With PBEsol, we obtain for Sb substituting for Pb in Ba2HfPbO6 in P4/mmm (1 in 4) (remark: doubtful) a substitution energy of -1.77 eV.